{"formula": "orthorhombic Al5CuMoNb", "sg": "Pmm2", "xc": "DFT (PBEsol)", "Debye temperature (elastic) [K]": 571.4}
{"formula": "orthorhombic Sn3NiSr", "sg": "Fmm2", "xc": "vdW-DF3-opt1", "density of electronic states g(E) within roughly 0.4 eV on either side of the Fermi level [states/eV per atom]": 0.378}